BaH4O2Br2 (space group C2/c), (001) surface, 3.8 Å film | HSE06 hybrid DFT | CBM depth below vacuum: 1.73 eV
TiIrGe (space group #187) | mBEEF | volume: 14.6 Å^3/atom
NpH2 (space group Fm-3m), Ta substituting for Np, 1 in 16 | DFT (PBEsol) (remark: not the ground state) | lattice parameter a: 5.093 Å | mean dopant-site bond length (CN = 8): 1.947 Å | volume change per atom: -3.120 %
MgAuCu2 (space group #123) | DFT (PBEsol) | near-Fermi-level density of states (DOS, window half-width ≈ 0.4 eV): 0.316 states/eV per atom
NbCrSi (space group #189) | HSE06 hybrid DFT | near-Fermi-level density of states (DOS, window half-width ≈ 0.2 eV): 0.353 states/eV per atom
SrCa2Te3 (space group Immm), (010) surface, 12.8 Å film | optB88-vdW | calculated electronic band gap: 1.81 eV
ScPt2In (space group Fm-3m), (110) surface, 9.2 Å film | HSE06 hybrid DFT (remark: doubtful: it includes the strain energy of another functional's geometry) | specific surface energy: 1.14 J/m^2
IrCoGa2 (space group #225), neutral iridium on the gallium site, 32-atom supercell | DFT (PBEsol) (remark: doubtful) | net magnetic moment of the simulation cell (spin only): 3.793 μ_B
(010)-oriented AgCuNiSn surface (space group #40), slab thickness = 8.9 Å | HSE06 hybrid DFT (remark: doubtful: it includes the strain energy of another functional's geometry) | specific surface energy: 0.82 J/m^2
(010)-oriented ordered GeS0.5Te0.5 surface (space group #11), slab thickness = 10.0 Å | MVS | ionization potential: 5.17 eV
Al8Si (space group I4/mmm) | DFT-LDA (remark: doubtful) | near-Fermi-level density of states (DOS, window half-width ≈ 0.2 eV): 0.419 states/eV per atom
Hf4SiC2 (space group #63) | DFT (PBEsol) | enthalpy of formation: -0.87 eV per atom